Task: estimate the LDA result for PtV<sub>3</sub>N [Pm-3m].
Answer: density of states within about 0.2 eV of the Fermi level 0.894 states/eV per atom

Task: estimate the PBEsol result for Pt<sub>3</sub>V [Pm-3m] (-2% uniaxial deformation along [111]).
Answer: lowest optical phonon at the zone centre (negative if imaginary) 112.0 cm⁻¹

Task: estimate the PBEsol result for Ga<sub>2</sub>InN<sub>3</sub> [I-4m2].
Answer: volume 12.7 Å³ per atom

Q: What does HSEsol give for AgPd<sub>3</sub>Fe<sub>2</sub> [P4/mmm]?
A: The volume is 14.4 Å³ per atom.